First-principles data

[r2SCAN on PBEsol geometries] TiSi2 in Fddd, no. 70, random substitution of silicon by fluorine, Si-site fraction 4%, overall site fraction 2.9/100: approximate Ti share of the projected DOS at the Fermi level = 81 %, approximate Si share of the projected DOS at the Fermi level = 18 %, approximate F share of the projected DOS at the Fermi level = 1 %